Calculated properties

binary-encounter-Bethe (BEB) theory on G0W0 levels//ωB97X-D3(BJ) gives gaseous PtF5 (name: platinum pentafluoride) (remark: not checked against measurements) a total EI cross section (15 eV) of 0.126 Å², a total EI cross section (20 eV) of 1.54 Å², a total EI cross section (30 eV) of 4.91 Å², a total EI cross section (50 eV) of 8.55 Å², a total EI cross section (70 eV) of 10.1 Å² and a total EI cross section (100 eV) of 10.8 Å².
binary-encounter-Bethe (BEB) theory on G0W0 levels//ωB97X-D3(BJ) gives gaseous CH4 (name: methane) (remark: not checked against measurements) a total EI cross section (15 eV) of 0.103 Å², a total EI cross section (20 eV) of 0.987 Å², a total EI cross section (30 eV) of 2.27 Å², a total EI cross section (50 eV) of 3.31 Å², a total EI cross section (70 eV) of 3.53 Å² and a total EI cross section (100 eV) of 3.43 Å².